First-principles data

PBEsol+DMFT gives Fe-site Os in FeCo₄Ga₃ [P4/mmm] (1 in 4) a max. long-lived d moment (PM state) of 2.574 μ_B and an instantaneous d-shell moment (maximum over sites) of 2.783 μ_B.

PBEsol+DMFT predicts that Sn-site Mn in cubic tin(II) telluride (1 in 16) has a max. long-lived d moment (PM state) of 4.831 μ_B and an instantaneous d-shell moment (maximum over sites) of 4.849 μ_B.

PBEsol+DMFT predicts that V substituting for Cr in Ti2CrIr [Fm-3m] (12.5% V) has a max. long-lived d moment (PM state) of 1.873 μ_B and an instantaneous d-shell moment (maximum over sites) of 2.514 μ_B.

PBEsol+DMFT predicts that the (112̄0) surface of TiCrAlC [P6̄m2] (5.8 Å film) has a max. long-lived d moment (PM state) of 0.814 μ_B, an instantaneous d-shell moment (maximum over sites) of 2.171 μ_B and a quasiparticle mass enhancement factor m*/m_b of 1.406.

PBEsol+DMFT predicts that the (110) surface of Y3Co2Ni [P4/mmm] (7.0 Å film) has a max. long-lived d moment (PM state) of 0.680 μ_B, an instantaneous d-shell moment (maximum over sites) of 1.542 μ_B and a quasiparticle mass enhancement factor m*/m_b of 1.813.

PBEsol+DMFT gives Sr2CrO3 [Immm] a max. long-lived d moment (PM state) of 3.825 μ_B and an instantaneous d-shell moment (maximum over sites) of 3.901 μ_B.

PBEsol+DMFT gives Ta substituting for Nb (12-fold site) in Nb5As4 [I4/m] (1 in 15) a max. long-lived d moment (PM state) of 0.091 μ_B and an instantaneous d-shell moment (maximum over sites) of 1.720 μ_B.

PBEsol+DMFT gives the (110) surface of NiBiO₄ [I4₁md] (9.5 Å film) a max. long-lived d moment (PM state) of 0.925 μ_B and an instantaneous d-shell moment (maximum over sites) of 1.395 μ_B.

PBEsol+DMFT predicts that Si-site Ga (site 1 of 3) in Zr₂Co₁₂Si₇ [P6̄] (1 in 14) has a max. long-lived d moment (PM state) of 0.316 μ_B and an instantaneous d-shell moment (maximum over sites) of 1.494 μ_B.

PBEsol+DMFT gives V₃Te [Pm3̄n] a max. long-lived d moment (PM state) of 0.169 μ_B and an instantaneous d-shell moment (maximum over sites) of 1.902 μ_B.

PBEsol+DMFT gives S-site N in CuMn₂S₄ [Fd3̄m] (12.5% N) a max. long-lived d moment (PM state) of 2.763 μ_B and an instantaneous d-shell moment (maximum over sites) of 3.088 μ_B.

PBEsol+DMFT predicts that VIn₄ [Im3̄m] has a max. long-lived d moment (PM state) of 1.098 μ_B, an instantaneous d-shell moment (maximum over sites) of 2.173 μ_B and a quasiparticle mass enhancement factor m*/m_b of 1.877.